Relaxed structures from a DFT study of these cases:
- the reaction Sn(HCOO)* + F* + HCOOH(g) → Sn(HCOO)2* + HF(g) at a top Sn atom (originally bonded to 6 F) on SnF4(001)
- the reaction Sn(HCOO)2* + 2 F* → Sn vacancy + SnF2(HCOO)2(g) at a top Sn atom (originally bonded to 6 F) on SnF4(001)
- the reaction Sn* + 4 F* → Sn vacancy + SnF4(g) at a top Sn atom (originally bonded to 6 F) on SnF4(001)
- the reaction Sn* + 4 F* + 2 HCOOH(g) → Sn vacancy + SnF2(HCOO)2(g) + 2 HF(g) at a top Sn atom (originally bonded to 6 F) on SnF4(001)
- the etch reaction SnF4(s) + 2 HCOOH(g) → SnF2(HCOO)2(g) + 2 HF(g) of bulk SnF4 (I4/mmm)
- a top Sn atom (originally bonded to 6 F) carrying 1 HCOO (the surface has 1 F fewer) on SnF4(001)
- a top Sn atom (originally bonded to 6 F) carrying 2 HCOO (the surface has 2 F fewer) on SnF4(001)

They can include metastable forms and reference structures, such as a clean host or a free molecule. Learned potentials proposed many of the starting structures, and made any amorphous part.

A slab (C2F118H2O4Sn30), relaxed in r2SCAN+rVV10 with the first 40 atoms held:
156
Lattice="12.8433 0 0 0.0001 12.8432 0 0 0 30" pbc="T T F"
F 6.421 -0.001 6
F 2.568 1.284 6
F 11.558 2.568 6
F 7.705 3.852 6
F 3.853 5.136 6
F 0 6.421 6
F 8.99 7.705 6
F 5.137 8.99 6
F 1.284 10.274 6
F 10.274 11.558 6
Sn 6.421 -0.001 7.871
F 4.495 0.642 7.851
F 10.916 0.641 7.852
Sn 2.568 1.284 7.872
F 0.641 1.926 7.852
F 7.064 1.926 7.851
Sn 11.558 2.568 7.872
F 3.21 3.21 7.852
F 9.632 3.211 7.852
Sn 7.705 3.852 7.872
F 5.779 4.495 7.852
F 12.201 4.494 7.852
Sn 3.852 5.137 7.872
F 1.926 5.779 7.852
F 8.348 5.779 7.852
Sn -0.001 6.421 7.871
F 4.495 7.063 7.851
F 10.916 7.063 7.852
Sn 8.99 7.705 7.872
F 0.642 8.347 7.852
F 7.063 8.348 7.852
Sn 5.137 8.989 7.872
F 3.21 9.632 7.852
F 9.633 9.632 7.852
Sn 1.284 10.274 7.872
F 5.779 10.916 7.852
F 12.201 10.916 7.852
Sn 10.274 11.558 7.872
F 1.927 12.2 7.852
F 8.348 12.2 7.852
F 0.003 0.008 9.784
F 6.424 -0.001 9.761
F 2.576 1.282 9.762
F 8.969 1.271 9.782
F 5.139 2.55 9.831
F 11.55 2.572 9.761
F 1.28 3.845 9.813
F 7.702 3.845 9.761
F 3.856 5.142 9.761
F 10.275 5.156 9.813
F 0.004 6.421 9.761
F 6.418 6.427 9.823
F 2.579 7.714 9.807
F 8.977 7.707 9.761
F 5.137 8.992 9.761
F 11.563 8.973 9.802
F 1.299 10.27 9.76
F 7.677 10.295 9.828
F 10.267 11.559 9.762
F 3.878 11.553 9.872
F 9.627 9.608 11.646
F 12.254 10.898 11.646
F 10.919 0.648 11.655
Sn 8.992 1.292 11.669
F 0.639 1.927 11.692
F 7.054 1.891 11.74
Sn 5.133 2.568 11.721
F 3.212 3.226 11.702
F 9.62 3.223 11.661
Sn 1.282 3.851 11.705
F 5.784 4.492 11.696
F 12.202 4.508 11.701
Sn 10.275 5.142 11.703
F 1.927 5.773 11.684
F 8.345 5.775 11.714
Sn 6.419 6.418 11.713
F 4.502 7.093 11.739
F 10.913 7.066 11.719
Sn 2.562 7.7 11.695
F 0.635 8.342 11.7
F 7.022 8.358 11.73
Sn 11.557 8.994 11.693
Sn 7.704 10.273 11.716
F 1.922 12.208 11.687
Sn 0 12.842 11.675
F 4.527 0.629 11.765
F 3.223 9.622 11.753
F 5.78 10.922 11.789
Sn 3.849 11.557 11.763
F 8.32 12.216 11.757
F 10.44 11.481 13.47
F 12.83 0.006 13.564
F 2.574 1.357 13.621
F 9.062 1.352 13.552
F 5.143 2.614 13.604
F 11.599 2.589 13.633
F 1.275 3.882 13.594
F 10.264 5.106 13.593
F 6.422 6.397 13.6
F 2.531 7.661 13.577
F 11.529 8.994 13.584
F 7.825 10.2 13.594
F 3.699 11.58 13.645
F 7.678 3.787 13.723
F 3.862 5.164 13.711
F 12.813 6.448 13.709
F 8.957 7.667 13.692
F 1.211 10.25 13.708
F 5.145 9.319 13.942
F 6.227 12.572 14.006
F 8.46 12.297 15.114
Sn 10.277 11.533 15.349
F 10.989 0.593 15.492
Sn 2.658 1.321 15.508
Sn 11.6 2.555 15.518
F 1.842 12.258 15.484
F 4.607 0.912 15.566
F 0.698 1.958 15.594
F 9.643 3.152 15.588
Sn 7.691 3.774 15.607
F 12.202 4.492 15.625
Sn 3.867 5.236 15.597
F 1.92 5.888 15.623
Sn 12.804 6.459 15.595
F 10.843 7.022 15.611
F 4.576 7.128 15.623
Sn 8.9 7.679 15.578
F 2.994 9.14 15.627
F 9.642 9.629 15.58
Sn 1.33 10.285 15.591
F 7.09 1.804 15.735
F 3.14 3.302 15.651
F 5.771 4.452 15.661
F 8.355 5.71 15.659
F 6.954 8.162 15.659
F 0.431 8.44 15.698
F 12.16 10.934 15.729
Sn 5.097 9.17 15.821
Sn 6.539 12.68 15.88
F 6.652 10.63 16.021
O 4.217 11.142 16.415
O 9.952 11.743 17.341
F 2.63 1.127 17.389
F 11.529 2.436 17.393
F 7.736 3.754 17.484
F 3.85 5.216 17.473
F 12.797 6.41 17.47
F 8.98 7.788 17.452
F 1.382 10.437 17.466
C 4.462 11.727 17.5
O 7.942 12.812 17.546
O 5.441 12.518 17.641
F 5.134 8.892 17.683
C 9.029 12.377 17.96
H 3.811 11.589 18.369
H 9.257 12.543 19.019

A slab (C2F118H2O4Sn30), relaxed in r2SCAN+rVV10 with the first 40 atoms held:
156
Lattice="12.8433 0 0 0.0001 12.8432 0 0 0 30" pbc="T T F"
F 6.421 -0.001 6
F 2.568 1.284 6
F 11.558 2.568 6
F 7.705 3.852 6
F 3.853 5.136 6
F 0 6.421 6
F 8.99 7.705 6
F 5.137 8.99 6
F 1.284 10.274 6
F 10.274 11.558 6
Sn 6.421 -0.001 7.871
F 4.495 0.642 7.851
F 10.916 0.641 7.852
Sn 2.568 1.284 7.872
F 0.641 1.926 7.852
F 7.064 1.926 7.851
Sn 11.558 2.568 7.872
F 3.21 3.21 7.852
F 9.632 3.211 7.852
Sn 7.705 3.852 7.872
F 5.779 4.495 7.852
F 12.201 4.494 7.852
Sn 3.852 5.137 7.872
F 1.926 5.779 7.852
F 8.348 5.779 7.852
Sn -0.001 6.421 7.871
F 4.495 7.063 7.851
F 10.916 7.063 7.852
Sn 8.99 7.705 7.872
F 0.642 8.347 7.852
F 7.063 8.348 7.852
Sn 5.137 8.989 7.872
F 3.21 9.632 7.852
F 9.633 9.632 7.852
Sn 1.284 10.274 7.872
F 5.779 10.916 7.852
F 12.201 10.916 7.852
Sn 10.274 11.558 7.872
F 1.927 12.2 7.852
F 8.348 12.2 7.852
F 2.574 1.283 9.762
F 8.966 1.277 9.796
F 5.144 2.541 9.837
F 11.553 2.571 9.76
F 7.702 3.846 9.761
F 1.287 3.856 9.81
F 3.854 5.135 9.761
F 10.275 5.15 9.801
F 0.003 6.421 9.761
F 6.418 6.427 9.807
F 2.572 7.709 9.825
F 8.984 7.709 9.761
F 5.136 8.996 9.762
F 11.573 8.98 9.798
F 1.295 10.272 9.76
F 7.683 10.294 9.808
F 10.267 11.558 9.762
F 0.018 12.841 9.803
F 6.422 12.841 9.762
F 3.878 11.569 9.874
F 10.925 0.643 11.648
F 9.635 9.617 11.647
Sn 0.005 0 11.693
Sn 8.996 1.289 11.684
F 0.627 1.932 11.687
Sn 5.14 2.57 11.726
F 3.208 3.211 11.703
F 9.627 3.221 11.671
Sn 1.284 3.853 11.7
F 5.784 4.497 11.68
F 12.201 4.498 11.694
Sn 10.275 5.141 11.692
F 1.924 5.782 11.71
F 8.347 5.777 11.694
Sn 6.42 6.42 11.697
F 4.493 7.066 11.713
F 10.924 7.064 11.698
Sn 2.569 7.708 11.715
F 0.641 8.347 11.714
F 7.044 8.351 11.696
Sn 11.562 8.993 11.688
F 3.201 9.637 11.729
Sn 7.71 10.274 11.695
F 12.237 10.905 11.667
F 1.927 12.199 11.72
F 8.319 12.214 11.744
F 4.511 0.64 11.785
F 7.059 1.895 11.758
F 5.79 10.93 11.783
Sn 3.859 11.561 11.765
F 10.373 11.52 13.496
F 2.463 1.303 13.611
F 9.099 1.326 13.565
F 11.59 2.557 13.646
F 5.123 2.656 13.608
F 1.264 3.87 13.591
F 10.286 5.124 13.583
F 6.415 6.402 13.587
F 8.984 7.648 13.623
F 2.542 7.718 13.606
F 11.535 8.989 13.581
F 7.8 10.196 13.575
F 12.81 12.838 13.586
F 7.7 3.853 13.662
F 3.839 5.16 13.656
F 12.832 6.426 13.665
F 5.087 8.989 13.681
F 1.199 10.287 13.689
F 3.779 11.532 13.652
F 6.276 12.768 14.014
F 8.368 12.315 15.238
F 4.476 0.847 15.433
Sn 10.184 11.557 15.373
Sn 2.565 1.298 15.501
Sn 11.552 2.549 15.532
Sn 7.687 3.781 15.55
Sn 3.845 5.138 15.544
Sn 8.954 7.659 15.509
F 9.597 9.617 15.501
F 10.939 0.588 15.58
F 7.244 1.829 15.573
F 0.628 1.913 15.614
F 9.653 3.231 15.561
F 3.089 3.262 15.565
F 5.763 4.454 15.59
F 12.211 4.476 15.6
F 8.361 5.726 15.606
F 1.919 5.815 15.594
Sn 12.829 6.418 15.551
F 10.894 7.049 15.569
F 4.45 7.07 15.579
F 7.005 8.177 15.567
F 0.604 8.365 15.601
Sn 5.123 8.994 15.572
F 3.186 9.68 15.622
Sn 1.237 10.296 15.572
F 6.143 10.711 15.576
F 1.858 12.224 15.586
F 12.087 10.917 15.679
Sn 6.385 12.768 15.931
F 2.605 1.275 17.393
F 11.505 2.5 17.409
F 7.711 3.82 17.427
F 3.854 5.124 17.42
F 12.807 6.428 17.426
F 8.993 7.794 17.384
F 5.11 8.938 17.448
F 1.205 10.31 17.446
O 9.896 11.56 17.373
O 4.915 12.042 17.395
O 7.658 11.958 17.629
O 5.914 1.107 17.682
C 8.793 11.671 18.025
C 5.085 0.239 18.082
H 4.53 0.397 19.006
H 8.924 11.475 19.097

A slab (C2F118H2O4Sn30), relaxed in r2SCAN+rVV10 with the first 40 atoms held:
156
Lattice="12.8433 0 0 0.0001 12.8432 0 0 0 30" pbc="T T F"
F 6.421 -0.001 6
F 2.568 1.284 6
F 11.558 2.568 6
F 7.705 3.852 6
F 3.853 5.136 6
F 0 6.421 6
F 8.99 7.705 6
F 5.137 8.99 6
F 1.284 10.274 6
F 10.274 11.558 6
Sn 6.421 -0.001 7.871
F 4.495 0.642 7.851
F 10.916 0.641 7.852
Sn 2.568 1.284 7.872
F 0.641 1.926 7.852
F 7.064 1.926 7.851
Sn 11.558 2.568 7.872
F 3.21 3.21 7.852
F 9.632 3.211 7.852
Sn 7.705 3.852 7.872
F 5.779 4.495 7.852
F 12.201 4.494 7.852
Sn 3.852 5.137 7.872
F 1.926 5.779 7.852
F 8.348 5.779 7.852
Sn -0.001 6.421 7.871
F 4.495 7.063 7.851
F 10.916 7.063 7.852
Sn 8.99 7.705 7.872
F 0.642 8.347 7.852
F 7.063 8.348 7.852
Sn 5.137 8.989 7.872
F 3.21 9.632 7.852
F 9.633 9.632 7.852
Sn 1.284 10.274 7.872
F 5.779 10.916 7.852
F 12.201 10.916 7.852
Sn 10.274 11.558 7.872
F 1.927 12.2 7.852
F 8.348 12.2 7.852
F 2.57 1.278 9.762
F 8.984 1.283 9.814
F 5.13 2.562 9.811
F 11.559 2.565 9.761
F 7.701 3.85 9.761
F 1.286 3.857 9.815
F 3.851 5.138 9.761
F 10.271 5.133 9.814
F 0.002 6.424 9.761
F 6.422 6.427 9.815
F 2.565 7.717 9.835
F 8.991 7.708 9.761
F 5.129 8.997 9.762
F 11.574 8.985 9.79
F 1.287 10.274 9.761
F 7.698 10.279 9.804
F 3.846 11.562 9.84
F 10.28 11.557 9.761
F 0.016 12.834 9.797
F 6.42 12.842 9.761
Sn 0.002 0 11.685
F 4.511 0.643 11.738
F 10.913 0.626 11.684
Sn 8.989 1.285 11.705
F 0.641 1.924 11.681
F 7.056 1.908 11.711
Sn 5.137 2.575 11.7
F 3.207 3.208 11.711
F 9.624 3.214 11.7
Sn 1.281 3.852 11.705
F 5.779 4.5 11.69
F 12.2 4.503 11.705
Sn 10.272 5.137 11.705
F 1.916 5.781 11.713
F 8.345 5.779 11.706
Sn 6.42 6.424 11.705
F 4.496 7.072 11.707
F 10.925 7.057 11.686
Sn 2.568 7.705 11.724
F 0.643 8.364 11.737
F 7.05 8.352 11.702
Sn 11.558 8.986 11.679
F 9.639 9.643 11.665
Sn 7.709 10.273 11.694
F 5.788 10.928 11.714
F 12.23 10.905 11.695
Sn 3.859 11.561 11.73
F 1.919 12.171 11.749
F 8.364 12.196 11.718
F 3.176 9.648 11.756
F 12.81 0.034 13.574
F 8.998 1.291 13.59
F 5.156 2.602 13.586
F 11.547 2.573 13.633
F 1.264 3.839 13.592
F 10.268 5.144 13.593
F 6.414 6.408 13.594
F 2.571 7.697 13.609
F 8.981 7.718 13.635
F 11.494 8.967 13.566
F 7.732 10.261 13.576
F 3.918 11.566 13.617
F 2.517 1.243 13.653
F 7.7 3.84 13.687
F 3.834 5.154 13.673
F 0.001 6.446 13.724
F 5.092 8.996 13.705
F 10.441 11.495 13.682
F 6.573 12.815 13.847
F 1.033 10.314 13.939
F 10.728 0.641 15.507
F 4.545 0.862 15.48
Sn 2.545 1.231 15.545
Sn 11.532 2.524 15.521
F 3.164 3.187 15.533
Sn 8.978 7.78 15.522
F 9.453 9.773 15.541
Sn 10.809 11.382 15.526
F 0.613 1.871 15.568
F 9.627 3.238 15.593
Sn 7.703 3.882 15.574
F 5.769 4.49 15.58
F 12.167 4.467 15.6
Sn 3.822 5.107 15.562
F 8.368 5.817 15.597
Sn 12.834 6.425 15.614
F 4.428 7.056 15.628
F 10.908 7.118 15.57
F 7.007 8.273 15.561
Sn 5.082 8.993 15.595
F 5.986 10.834 15.601
F 2.244 12.091 15.628
F 7.105 1.918 15.723
F 1.871 5.642 15.65
F 3.175 9.641 15.658
Sn 6.352 12.84 15.721
F 0.98 8.192 15.752
Sn 1.199 10.281 15.823
F 11.932 9.766 15.968
F 12.674 11.972 15.99
O 8.368 12.244 16.149
C 8.874 12.095 17.298
F 2.566 1.341 17.423
F 11.509 2.434 17.399
F 3.872 5.062 17.437
F 9.002 7.846 17.4
O 10.058 11.672 17.417
F 7.711 3.909 17.451
F 12.715 6.367 17.484
F 5.197 8.965 17.469
O 4.267 11.785 17.488
O 6.146 0.144 17.707
F 1.313 10.259 17.69
H 8.314 12.328 18.204
C 5.042 12.397 18.173
H 4.937 12.543 19.256

A slab (C2F118H2O4Sn30), relaxed in r2SCAN+rVV10 with the first 40 atoms held:
156
Lattice="12.8433 0 0 0.0001 12.8432 0 0 0 30" pbc="T T F"
F 6.421 -0.001 6
F 2.568 1.284 6
F 11.558 2.568 6
F 7.705 3.852 6
F 3.853 5.136 6
F 0 6.421 6
F 8.99 7.705 6
F 5.137 8.99 6
F 1.284 10.274 6
F 10.274 11.558 6
Sn 6.421 -0.001 7.871
F 4.495 0.642 7.851
F 10.916 0.641 7.852
Sn 2.568 1.284 7.872
F 0.641 1.926 7.852
F 7.064 1.926 7.851
Sn 11.558 2.568 7.872
F 3.21 3.21 7.852
F 9.632 3.211 7.852
Sn 7.705 3.852 7.872
F 5.779 4.495 7.852
F 12.201 4.494 7.852
Sn 3.852 5.137 7.872
F 1.926 5.779 7.852
F 8.348 5.779 7.852
Sn -0.001 6.421 7.871
F 4.495 7.063 7.851
F 10.916 7.063 7.852
Sn 8.99 7.705 7.872
F 0.642 8.347 7.852
F 7.063 8.348 7.852
Sn 5.137 8.989 7.872
F 3.21 9.632 7.852
F 9.633 9.632 7.852
Sn 1.284 10.274 7.872
F 5.779 10.916 7.852
F 12.201 10.916 7.852
Sn 10.274 11.558 7.872
F 1.927 12.2 7.852
F 8.348 12.2 7.852
F 0 0 9.839
F 6.421 -0.001 9.759
F 2.575 1.282 9.762
F 8.994 1.278 9.814
F 5.136 2.565 9.803
F 11.561 2.564 9.761
F 1.284 3.848 9.825
F 7.705 3.843 9.762
F 3.853 5.137 9.761
F 10.278 5.135 9.812
F 0 6.421 9.761
F 6.421 6.421 9.798
F 2.565 7.707 9.812
F 8.99 7.706 9.761
F 5.137 8.999 9.762
F 11.559 8.994 9.824
F 1.281 10.278 9.761
F 7.707 10.277 9.803
F 3.849 11.564 9.814
F 10.267 11.56 9.762
Sn 0 -0.001 11.729
F 4.535 0.631 11.726
F 10.912 0.627 11.721
Sn 8.994 1.284 11.704
F 0.66 1.92 11.726
F 7.047 1.869 11.71
Sn 5.136 2.573 11.692
F 3.21 3.204 11.704
F 9.653 3.201 11.697
Sn 1.285 3.853 11.715
F 5.783 4.495 11.684
F 12.201 4.487 11.711
Sn 10.276 5.136 11.702
F 1.924 5.782 11.703
F 8.346 5.769 11.692
Sn 6.421 6.421 11.688
F 4.497 7.073 11.692
F 10.919 7.061 11.703
Sn 2.567 7.706 11.702
F 7.06 8.347 11.684
F 0.641 8.355 11.71
Sn 11.558 8.989 11.715
F 3.19 9.641 11.697
F 9.632 9.639 11.704
Sn 7.706 10.269 11.692
F 12.183 10.922 11.726
F 5.796 10.973 11.709
Sn 3.849 11.558 11.704
F 1.931 12.215 11.721
F 8.308 12.211 11.726
F 0 0 13.618
F 8.965 1.269 13.591
F 5.163 2.565 13.578
F 7.722 3.77 13.581
F 1.3 3.856 13.603
F 10.281 5.119 13.59
F 3.861 5.163 13.63
F 6.422 6.421 13.575
F 2.562 7.724 13.59
F 8.982 7.679 13.63
F 11.543 8.986 13.602
F 5.121 9.072 13.581
F 7.68 10.277 13.578
F 3.878 11.573 13.591
F 2.675 1.276 13.715
F 11.604 2.519 13.681
F 0 6.421 13.659
F 1.239 10.324 13.681
F 10.169 11.566 13.714
F 7.008 1.788 15.53
Sn 7.703 3.693 15.469
F 5.812 4.477 15.513
Sn 3.909 5.215 15.519
F 8.331 5.676 15.489
Sn 0 6.421 15.548
F 4.511 7.166 15.489
Sn 8.934 7.627 15.518
F 7.031 8.365 15.513
Sn 5.14 9.149 15.469
F 5.834 11.054 15.53
F 10.878 0.612 15.624
F 4.703 0.651 15.633
Sn 2.742 1.285 15.602
F 0.743 1.902 15.612
Sn 11.632 2.511 15.569
F 9.668 3.149 15.562
F 3.275 3.261 15.594
F 12.224 4.473 15.574
F 1.949 5.805 15.575
F 10.894 7.038 15.575
F 0.619 8.37 15.573
F 9.568 9.581 15.594
F 3.175 9.693 15.563
Sn 1.211 10.332 15.569
F 12.1 10.941 15.611
Sn 10.101 11.557 15.601
F 1.965 12.231 15.625
F 8.14 12.192 15.629
Sn 6.423 0 16.713
F 11.613 2.546 17.442
F 7.71 3.823 17.352
F 3.955 5.256 17.391
F 0 6.422 17.421
F 8.887 7.586 17.391
F 5.133 9.02 17.352
F 1.227 10.296 17.442
F 2.719 1.327 17.473
F 10.124 11.517 17.472
O 8.082 0.942 17.83
O 4.767 11.901 17.834
O 6.843 11.311 18.147
O 6.008 1.53 18.151
C 7.238 1.627 18.459
C 5.613 11.213 18.459
H 7.541 2.285 19.275
H 5.314 10.555 19.275

A slab (C2F118H2O4Sn30), relaxed in r2SCAN+rVV10 with the first 40 atoms held:
156
Lattice="12.8433 0 0 0.0001 12.8432 0 0 0 30" pbc="T T F"
F 6.421 -0.001 6
F 2.568 1.284 6
F 11.558 2.568 6
F 7.705 3.852 6
F 3.853 5.136 6
F 0 6.421 6
F 8.99 7.705 6
F 5.137 8.99 6
F 1.284 10.274 6
F 10.274 11.558 6
Sn 6.421 -0.001 7.871
F 4.495 0.642 7.851
F 10.916 0.641 7.852
Sn 2.568 1.284 7.872
F 0.641 1.926 7.852
F 7.064 1.926 7.851
Sn 11.558 2.568 7.872
F 3.21 3.21 7.852
F 9.632 3.211 7.852
Sn 7.705 3.852 7.872
F 5.779 4.495 7.852
F 12.201 4.494 7.852
Sn 3.852 5.137 7.872
F 1.926 5.779 7.852
F 8.348 5.779 7.852
Sn -0.001 6.421 7.871
F 4.495 7.063 7.851
F 10.916 7.063 7.852
Sn 8.99 7.705 7.872
F 0.642 8.347 7.852
F 7.063 8.348 7.852
Sn 5.137 8.989 7.872
F 3.21 9.632 7.852
F 9.633 9.632 7.852
Sn 1.284 10.274 7.872
F 5.779 10.916 7.852
F 12.201 10.916 7.852
Sn 10.274 11.558 7.872
F 1.927 12.2 7.852
F 8.348 12.2 7.852
F 0.006 0.02 9.779
F 6.422 0.002 9.761
F 2.566 1.287 9.762
F 8.964 1.275 9.797
F 11.546 2.575 9.762
F 7.698 3.847 9.76
F 1.276 3.85 9.818
F 3.851 5.136 9.761
F 10.272 5.152 9.819
F 0.009 6.418 9.761
F 6.409 6.399 9.821
F 2.578 7.701 9.832
F 8.984 7.703 9.761
F 5.142 8.991 9.761
F 11.564 8.968 9.787
F 1.299 10.27 9.76
F 7.698 10.308 9.79
F 10.274 11.559 9.764
F 5.137 2.573 9.857
F 3.862 11.549 9.856
F 7.048 8.355 11.65
F 12.281 10.89 11.614
F 4.508 0.627 11.724
F 10.914 0.667 11.653
Sn 8.979 1.296 11.684
F 0.622 1.926 11.725
Sn 5.121 2.569 11.747
F 3.197 3.228 11.72
F 9.551 3.243 11.684
Sn 1.274 3.856 11.708
F 12.196 4.509 11.693
Sn 10.271 5.143 11.71
F 1.965 5.767 11.737
F 8.341 5.764 11.721
Sn 6.42 6.419 11.711
F 4.493 7.053 11.743
F 10.938 7.064 11.715
Sn 2.572 7.705 11.722
F 0.644 8.336 11.703
Sn 11.566 8.991 11.677
F 3.237 9.624 11.727
F 9.63 9.598 11.651
Sn 7.704 10.267 11.678
Sn 3.849 11.56 11.748
F 1.921 12.218 11.711
F 8.309 12.213 11.749
Sn 12.836 12.842 11.668
F 7.047 1.912 11.763
F 5.789 4.491 11.751
F 5.792 10.944 11.771
F 10.442 11.488 13.364
F 8.996 1.306 13.57
F 5.043 2.496 13.619
F 11.368 2.646 13.578
F 1.249 3.859 13.594
F 10.275 5.144 13.597
F 6.471 6.533 13.588
F 2.585 7.732 13.608
F 11.595 9.031 13.57
F 7.751 10.193 13.561
F 3.805 11.56 13.634
F 12.793 12.794 13.56
F 2.537 1.297 13.715
F 0.082 6.415 13.699
F 9.06 7.648 13.682
F 1.332 10.25 13.705
F 5.197 9.074 13.824
F 4.116 5.049 13.905
F 7.398 3.866 13.97
F 6.198 0.076 14.181
F 8.499 12.091 15.074
Sn 10.4 11.502 15.248
F 0.369 1.953 15.334
F 10.861 0.606 15.444
Sn 11.312 2.653 15.468
F 9.718 9.624 15.462
Sn 2.28 1.414 15.584
F 9.444 3.3 15.607
F 12.156 4.5 15.609
F 2.073 5.738 15.628
Sn 0.173 6.367 15.586
F 11.085 7.119 15.598
Sn 9.115 7.624 15.57
F 0.788 8.334 15.642
F 7.164 8.276 15.642
Sn 1.4 10.266 15.59
F 12.243 10.876 15.627
F 1.8 12.251 15.588
F 2.892 3.316 15.732
F 4.233 7.171 15.708
Sn 5.229 8.91 15.702
F 3.367 9.815 15.75
Sn 4.116 5.043 15.795
F 8.629 5.702 15.762
Sn 7.413 3.942 15.859
F 7.489 1.751 16.02
F 5.421 3.349 16.035
F 6.132 5.585 15.977
F 6.025 10.843 15.95
Sn 6.805 12.722 15.962
O 4.179 0.745 16.12
C 4.552 0.796 17.326
F 11.37 2.449 17.337
O 10.162 11.574 17.269
F 1.858 1.406 17.442
F 9.166 7.903 17.431
F 0.102 6.375 17.461
F 1.297 10.322 17.465
O 5.7 0.383 17.632
F 5.268 8.882 17.581
O 7.984 12.133 17.623
F 7.693 3.899 17.714
F 3.871 5.097 17.654
C 9.134 11.794 17.977
H 3.903 1.18 18.114
H 9.297 11.666 19.052

A slab (C2F118H2O4Sn30), relaxed in r2SCAN+rVV10 with the first 40 atoms held:
156
Lattice="12.8433 0 0 0.0001 12.8432 0 0 0 30" pbc="T T F"
F 6.421 -0.001 6
F 2.568 1.284 6
F 11.558 2.568 6
F 7.705 3.852 6
F 3.853 5.136 6
F 0 6.421 6
F 8.99 7.705 6
F 5.137 8.99 6
F 1.284 10.274 6
F 10.274 11.558 6
Sn 6.421 -0.001 7.871
F 4.495 0.642 7.851
F 10.916 0.641 7.852
Sn 2.568 1.284 7.872
F 0.641 1.926 7.852
F 7.064 1.926 7.851
Sn 11.558 2.568 7.872
F 3.21 3.21 7.852
F 9.632 3.211 7.852
Sn 7.705 3.852 7.872
F 5.779 4.495 7.852
F 12.201 4.494 7.852
Sn 3.852 5.137 7.872
F 1.926 5.779 7.852
F 8.348 5.779 7.852
Sn -0.001 6.421 7.871
F 4.495 7.063 7.851
F 10.916 7.063 7.852
Sn 8.99 7.705 7.872
F 0.642 8.347 7.852
F 7.063 8.348 7.852
Sn 5.137 8.989 7.872
F 3.21 9.632 7.852
F 9.633 9.632 7.852
Sn 1.284 10.274 7.872
F 5.779 10.916 7.852
F 12.201 10.916 7.852
Sn 10.274 11.558 7.872
F 1.927 12.2 7.852
F 8.348 12.2 7.852
F 0.022 0.014 9.772
F 6.423 0 9.76
F 2.571 1.288 9.762
F 8.959 1.283 9.8
F 11.55 2.571 9.762
F 7.701 3.846 9.76
F 1.273 3.854 9.81
F 3.851 5.137 9.762
F 10.269 5.134 9.815
F 0.004 6.417 9.761
F 6.407 6.402 9.825
F 2.577 7.714 9.835
F 8.982 7.697 9.761
F 5.138 8.999 9.761
F 11.571 8.971 9.784
F 1.3 10.276 9.76
F 7.69 10.289 9.775
F 10.272 11.558 9.763
F 5.151 2.562 9.877
F 3.869 11.572 9.869
F 10.921 0.653 11.632
F 9.628 9.59 11.634
F 12.262 10.892 11.625
Sn 8.984 1.281 11.688
F 0.633 1.929 11.728
F 3.2 3.22 11.697
F 9.562 3.226 11.703
Sn 1.282 3.86 11.699
F 5.81 4.493 11.75
F 12.196 4.492 11.703
Sn 10.269 5.135 11.704
F 1.933 5.787 11.719
F 8.334 5.752 11.725
Sn 6.418 6.422 11.716
F 4.497 7.083 11.731
F 10.923 7.061 11.693
Sn 2.571 7.715 11.725
F 0.643 8.343 11.708
F 7.04 8.348 11.658
Sn 11.562 8.987 11.675
F 3.222 9.642 11.736
Sn 7.705 10.261 11.663
F 1.932 12.226 11.718
F 8.311 12.198 11.72
Sn 12.842 12.84 11.661
F 4.531 0.64 11.781
F 7.051 1.894 11.785
Sn 5.133 2.577 11.768
F 5.799 10.96 11.763
Sn 3.858 11.57 11.76
F 10.401 11.446 13.412
F 7.748 10.165 13.542
F 12.801 12.807 13.549
F 9.065 1.198 13.569
F 11.372 2.631 13.606
F 5.036 2.666 13.643
F 1.29 3.869 13.588
F 10.272 5.163 13.589
F 6.428 6.468 13.603
F 2.565 7.75 13.615
F 11.568 8.99 13.568
F 3.83 11.582 13.648
F 2.615 1.283 13.716
F 3.88 5.218 13.717
F 0.01 6.416 13.681
F 8.978 7.638 13.667
F 1.281 10.293 13.692
F 5.162 9.132 13.76
F 7.636 3.556 13.949
F 6.334 0.33 14.226
F 8.373 11.947 15.171
F 0.466 1.968 15.293
Sn 10.284 11.468 15.294
F 10.912 0.551 15.426
Sn 11.394 2.582 15.495
F 9.7 9.544 15.525
Sn 2.365 1.408 15.583
F 3.195 3.28 15.632
F 12.275 4.44 15.632
Sn 3.911 5.233 15.605
F 1.953 5.826 15.6
Sn 0.011 6.397 15.569
F 10.91 6.988 15.582
F 4.477 7.214 15.647
Sn 8.957 7.569 15.554
F 0.655 8.359 15.604
F 7.087 8.378 15.644
Sn 5.212 9.155 15.646
Sn 1.293 10.295 15.576
F 12.152 10.851 15.642
F 1.676 12.292 15.635
F 9.709 3.622 15.706
F 5.846 4.719 15.708
F 8.241 5.706 15.668
F 3.264 9.818 15.672
Sn 7.617 3.621 15.838
F 5.985 11.036 15.837
Sn 6.855 0.191 16.047
F 8.375 1.569 16.083
O 4.127 0.506 16.161
F 6.126 2.207 16.152
O 10.121 11.595 17.313
C 4.409 0.321 17.384
F 1.953 1.603 17.428
F 11.464 2.323 17.356
F 12.841 6.44 17.443
F 9.035 7.741 17.425
F 3.826 5.208 17.481
F 5.149 9.098 17.524
F 1.268 10.311 17.456
O 5.595 0.094 17.714
F 7.744 3.871 17.694
O 8.008 12.34 17.73
C 9.144 11.947 18.05
H 3.642 0.355 18.159
H 9.359 11.874 19.122
